Computed values

r²SCAN molecular dynamics gives a primary knock-on silicon atom in trisilicon tetranitride (Si3N4) (β-Si3N4 lattice, 182 atoms, T = 0 K, one run, 22.6 eV primary knock-on atom with 4 bonds to N, launched about 3° from directly towards one bond partner, at 3° to the vector to a bonded neighbour and 90° to c, aimed to pass 0.1 Å from the N atom 1.7 Å ahead) a kinetic energy of the primary knock-on atom at 3.61 fs of 16.55 eV, a kinetic energy of the primary knock-on atom at 5.45 fs of 8.56 eV, a kinetic energy of the primary knock-on atom at 7.47 fs of 2.62 eV, a kinetic energy of the primary knock-on atom at 10.97 fs of 0.40 eV, a kinetic energy of the primary knock-on atom at 16.29 fs of 0.12 eV and a kinetic energy of the primary knock-on atom at 24.18 fs of 0.78 eV. r²SCAN molecular dynamics gives a primary knock-on oxygen atom in aluminum(III) oxide (Al2O3) (α-Al2O3 structure type, 4 coordinating Al atoms, supercell of 190 atoms at 0 K, launched along [-0.23 1 -0.77 0.51] with 39.1 eV of kinetic energy, 55° from the vector to a coordinating atom, O atom 2.6 Å ahead lying 0.7 Å off the recoil line, individual trajectory) a kinetic energy of the primary knock-on atom at 27.37 fs of 4.42 eV, a kinetic energy of the primary knock-on atom at 42.4 fs of 1.32 eV, a kinetic energy of the primary knock-on atom at 62.84 fs of 0.74 eV, a kinetic energy of the primary knock-on atom at 92.33 fs of 0.27 eV, a kinetic energy of the primary knock-on atom at 138.94 fs of 0.23 eV and a kinetic energy of the primary knock-on atom at 208.87 fs of 0.03 eV. r²SCAN molecular dynamics gives a recoiling Si atom in Si (Fd-3m) (bonded to 4 Si, 144-atom cell at 0 K, kicked along [0.83 -0.98 -1], 5° from pointing at a bonded neighbour, on a line that passes 0.2 Å from the Si atom 2.4 Å ahead, one trajectory after a recoil of 14.3 eV) a kinetic energy of the primary knock-on atom at 37.89 fs of 0.89 eV, a kinetic energy of the primary knock-on atom at 56.49 fs of 0.37 eV and a kinetic energy of the primary knock-on atom at 82.35 fs of 0.04 eV.